Computed values

With ωB97M-V/SMD//B3LYP-D4, we obtain for the first transition state in the aqueous cleavage of the Hf-N bond of Hf(OH)₃-NHHf(OH)₃ (a cluster model of the oxidised surface of a nitride of Hf) by H₃PO₄ (3 further explicit waters, etchant at 1 mol/L, a path on which the metal first binds the new group; at this point: Hf-O forms) a Hf-O Wiberg bond order (forming bond) of 0.06. Calculations on transition state 1 in the aqueous-phase Hf–O scission of the HfO₂ model cluster HfF₃-OHf(OH)₃ by H₃PO₄ (3 further explicit waters, etchant at 1 mol/L, a path on which the metal first binds the new group; at this point: Hf-O forms) with ωB97M-V/SMD//B3LYP-D4 yield a Hf-O Wiberg bond order (bond to the leaving group) of 0.91, an intrinsic atomic orbital charge on the central Hf of 1.91 e, an intrinsic atomic orbital charge on the leaving O of -0.83 e and a Hf-O Wiberg bond order (forming bond) of 0.06. With ωB97M-V/SMD//B3LYP-D4, we obtain for the second intermediate (Int2) for HF₂⁻ attack on Hf(OH)₃-OHf(OH)₃ (a cluster representing HfO₂) leading to Hf–O bond rupture in water (no further explicit waters, etchant at 1 mol/L, a path on which the metal first binds the new group; at this point: with the bond whole and a new group other than water on the metal) a Hf-O Wiberg bond order (bond to the leaving group) of 0.88.